With DD-r²SCANH with spin-orbit coupling, we obtain for Rb<sub>2</sub>CuRhCl<sub>6</sub> (Fm-3m) a calculated E<sub>gap</sub> of 1.3 eV.